Computed values

gaseous IrH(EtCp)(CH3)(CO) by ωB97X-D3(BJ) -> net dipole moment 3.36 D
gaseous RhH(hfac)(OH)(CO)2, hfac: hexafluoroacetylacetonate by ωB97X-D3(BJ) -> net dipole moment 4.12 D
gaseous Rh(PH2)(chd), chd: 1,3-cyclohexadiene by ωB97X-D3(BJ) -> net dipole moment 3.56 D
gaseous GaCl2(hmds), name: (bis(trimethylsilyl)amido)dichlorogallium by ωB97M-V without VV10//ωB97X-D3(BJ) -> net dipole moment 2.87 D
gaseous LaCl2(OEt), name: dichloro(ethoxo)lanthanum by ωB97M-V without VV10//ωB97X-D3(BJ) -> net dipole moment 4.22 D
gaseous RuH(CH2CHCHCH2)(GeH3)(CO)2 by ωB97X-D3(BJ) (remark: a species has a lower, rearranged form) -> net dipole moment 3.07 D
gaseous Ru(C10H18N2P)(C5Me5) (C10H18N2P has SMILES CC(C)(C)c1n[n-]c(C(C)(C)C)p1), from the solid, SG C2/c, 4 formula units in the primitive cell by rev-vdW-DF2 -> permanent electric dipole moment (μ) 3.21 D, mean Ru-N bond length 2.163 Å, mean Ru-P bond length 2.440 Å, mean Ru-C bond length 2.201 Å
gaseous IrO(hfac)(CO)2, hfac: hexafluoroacetylacetonate by ωB97X-D3(BJ) -> net dipole moment 3.44 D
gaseous W(iPr-amd)(C5Me5)(C3H9NSi) (C3H9NSi has SMILES C[Si](C)(C)[N-2]), from the solid, SG P21/c, 8 formula units in the primitive cell by rev-vdW-DF2 -> permanent electric dipole moment (μ) 2.75 D, mean W-N bond length 2.025 Å, mean W-C bond length 2.357 Å
gaseous TaH4Cl by ωB97X-D3(BJ) -> net dipole moment 1.27 D
gaseous Mg(OH)(dmap), name: (1-dimethylamino-2-propoxo)(hydroxo)magnesium by ωB97M-V without VV10//ωB97X-D3(BJ) -> net dipole moment 3.55 D
gaseous Ni(tBu-dad)2, from the crystal with space group P21/c by rev-vdW-DF2 -> permanent electric dipole moment (μ) 0.02 D, harmonic wavenumber of the lowest-frequency vibrational mode 41 cm^-1, mean Ni-N bond length 1.892 Å
gaseous IrH(SiH3)2(CO)3 by ωB97X-D3(BJ) -> net dipole moment 2.49 D
gaseous MoH(NHSi(OSiH3)3)(MeCp)(CO)(NO) by ωB97X-D3(BJ) -> net dipole moment 5.33 D
gaseous Mo(OH)Cl4F by ωB97X-D3(BJ) -> net dipole moment 2.82 D
gaseous BBr2OCH(CH3)2 by ωB97X-D3(BJ) -> net dipole moment 3.04 D
gaseous Sn(SiHCl2)Cl by ωB97X-D3(BJ) -> net dipole moment 2.30 D
gaseous ScPhCl2, name: dichloro(phenyl)scandium by ωB97M-V without VV10//ωB97X-D3(BJ) -> net dipole moment 3.78 D
gaseous Ga2(C5H12N3)2(NMe2)4 (C5H12N3 has SMILES CN(C)C(=[N-])N(C)C), from the crystal with space group P-1, 2 formula units per primitive cell, hypothetical packing copied from the Al analogue, an ordered model of a disordered crystal by rev-vdW-DF2 -> permanent electric dipole moment (μ) 0.02 D, mean Ga-N bond length 1.935 Å
gaseous RhH(Me-amd)(GeH3)(CO), Me-amd: N,N'-dimethylacetamidinate by ωB97X-D3(BJ) -> net dipole moment 3.90 D
gaseous ScCp2Br, name: bromobis(cyclopentadienyl)scandium by ωB97M-V without VV10//ωB97X-D3(BJ) -> net dipole moment 3.92 D
gaseous NbH2(NH2NH)Cp2 by ωB97X-D3(BJ) -> net dipole moment 1.25 D
gaseous W(CH3)5(NH2) by ωB97X-D3(BJ) -> net dipole moment 2.03 D
gaseous PtO(CH2CHCH2)2 by ωB97X-D3(BJ) (remark: a species has a lower, rearranged form) -> net dipole moment 5.27 D
gaseous La(C5Me5)2(C5HMe4) (C5HMe4 has SMILES Cc1c(C)c(C)[cH-]c1C), from the crystal with space group P-1, 4 formula units per primitive cell, hypothetical packing copied from the Dy analogue by rev-vdW-DF2 -> permanent electric dipole moment (μ) 0.36 D, mean La-C bond length 2.873 Å
gaseous RhH(C2H4)2(acac)(PH2), acac: acetylacetonate by ωB97X-D3(BJ) -> net dipole moment 2.94 D
gaseous C6H18Cl2NSbSi2 (SMILES C[Si](C)(C)[N]([Sb]([Cl])[Cl])[Si](C)(C)C), from the crystalline phase in P32 with Z_prim = 9 by rev-vdW-DF2 -> permanent electric dipole moment (μ) 3.77 D, mean Sb-Cl bond length 2.401 Å, mean Sb-N bond length 2.036 Å, mean Si-N bond length 1.777 Å, mean Si-C bond length 1.881 Å
gaseous Ta(CH3O)3(OH)2 by ωB97X-D3(BJ) -> net dipole moment 0.86 D
gaseous SiF3CH2CHCH2 by ωB97X-D3(BJ) -> net dipole moment 2.26 D
gaseous IrH(Me-amd)(CH3)(CO), Me-amd: N,N'-dimethylacetamidinate by ωB97X-D3(BJ) -> net dipole moment 4.44 D
gaseous Ga(CH3S)(CH3)2 by ωB97X-D3(BJ) -> net dipole moment 1.97 D
gaseous GeF(hmds), name: (bis(trimethylsilyl)amido)fluorogermanium by ωB97M-V without VV10//ωB97X-D3(BJ) -> net dipole moment 2.32 D